Calculated properties

ωB97M-V//ωB97X-D3(BJ) predicts that the gas-phase dissociation GaMe2(iPr-amd)⁻ → GaMe(iPr-amd) + CH3⁻ (iPr-amd: N,N'-diisopropylacetamidinato) (remark: not checked against measurements; the ion is at best metastable; a dipole-bound anion wouldn't show in this basis) has a dissociation energy at 0 K of 2.45 eV.
ωB97M-V//ωB97X-D3(BJ) gives the gas-phase dissociation La(NEtMe)2(OH)⁻ → La(NEtMe)(OH) + NEtMe⁻ (remark: not checked against measurements) a dissociation energy at 0 K of 3.13 eV.
ωB97M-V//ωB97X-D3(BJ) predicts that the gas-phase dissociation La(NMe2)3⁻ → La(NMe2)2 + NMe2⁻ (remark: not checked against measurements) has a dissociation energy at 0 K of 3.25 eV.
ωB97M-V//ωB97X-D3(BJ) predicts that the gas-phase dissociation YEt2(NH2)⁻ (rearranged) → YEt2 + NH2⁻ (remark: not checked against measurements) has a dissociation energy at 0 K of 3.96 eV.
ωB97M-V//ωB97X-D3(BJ) gives the gas-phase dissociation CoCl2(thf)⁺ → CoCl2 + THF⁺ (thf: tetrahydrofuran) (remark: not checked against measurements) a dissociation energy at 0 K of 1.23 eV.
ωB97M-V//ωB97X-D3(BJ) predicts that the gas-phase dissociation NiF(iPr-amd)⁺ → Ni(iPr-amd) + F⁺ (iPr-amd: N,N'-diisopropylacetamidinato) (remark: not checked against measurements; a ground state's spin is unsure) has a dissociation energy at 0 K of 14.86 eV.
ωB97M-V//ωB97X-D3(BJ) predicts that the gas-phase dissociation ZrH(iPr)3⁻ (rearranged) → ZrH(iPr)2⁻ (rearranged) + iPr (remark: not checked against measurements; a ground state's spin is unsure) has a dissociation energy at 0 K of 2.73 eV.
ωB97M-V//ωB97X-D3(BJ) gives the gas-phase dissociation MnCp(CO)(OH2)⁺ → MnCp(OH2) + CO⁺ (remark: not checked against measurements) a dissociation energy at 0 K of 9.53 eV.